- R3̄c lanthanum aluminate (101̄4) grown on Fd3̄m lanthanum hafnate (110): r2SCAN+rVV10 interface separation energy 1.05 J m-2, d_min (film–substrate) 2.04 Å, interface dipole Δ 0.606 eV
- P6̄m2 tungsten carbide (101̄0) grown on P4/mmm TiAlN₂(001) [rock salt (100)]: r2SCAN+rVV10 interface separation energy 4.00 J m-2, d_min (film–substrate) 2.00 Å, work function of WC minus that of TiAlN₂ 2.82 eV